First-principles data

Crystal & Symmetry & System & Functional & Remark & Result \\
\hline
Nb$_{4}$CNS$_{2}$ & P$\bar{3}$m1, trigonal & (11$\bar{2}$0) slab, 8.3 Å film & DFT-PBE & - & vacuum work function 3.96 eV \\
InGa5N6 & P31m & (10-10) surface, 14.6 Å film & PET-OMat-S (machine-learned potential) & - & surface energy per unit area 1.56 J m⁻² \\
indium monobromide & Cmcm, orthorhombic & $\mathrm{Zn_{In}}$, 1 in 12 & DFT-PBEsol & - & lattice parameter along the a axis 4.562 Å; lattice constant b 12.00 Å; lattice constant c 4.260 Å; average distance from the impurity site to the 9 nearest atoms 3.201 Å; volumetric strain based on volume per atom -4.143 % \\
Ga$_{2}$Al$_{5}$ & R$\bar{3}$m, rhombohedral & - & WC & - & electronic DOS in a window of about ±0.4 eV centered on the Fermi energy 0.407 states/eV per atom \\
molybdenum(IV) telluride & - & atomically thin sheet & PW91 & - & ionization potential (IP) 4.85 eV \\
Sb4SSe2Te3 & - & sheet & DFT (LDA) & - & calculated largest energy gap near the Fermi level 0.571 eV; calculated E$_{gap}$ (HOMO-LUMO) 0.571 eV \\
KRb2Au3Sb2 & No. 166 & - & HSE06@PBE & - & calculated largest energy gap near the Fermi level 1.585 eV; calculated E$_{gap}$ (HOMO-LUMO) 1.585 eV \\
LiCuHf2Se5 & Cmcm & sheet, 2 layers & DFT-PBEsol & - & ionization potential (IP) 4.60 eV \\
Li$_{2}$AgSn & Fm$\bar{3}$m, cubic & (110) slab, 6.7 Å film & DFT-PBE & doubtful: it includes the strain energy of another functional's geometry & surface energy per unit area 0.66 J m⁻² \\
monoclinic KO3Cl & P21/m & (010) surface, 11.2 Å film & DFT-r2SCAN & - & ionization potential (IP) 7.02 eV \\
alpha-LiAlO2 & R-3m & (11-20) surface, 14.0 Å film & HSE06@PBE & - & ionization potential (IP) 7.14 eV \\
monoclinic tantalum(IV) telluride & C2/m, monoclinic & neutral $\mathrm{O_{i}}$, 27-atom cell & PBE+D3(BJ) & - & electronic DOS in a window of about ±0.4 eV centered on the Fermi energy 0.381 states/eV per atom \\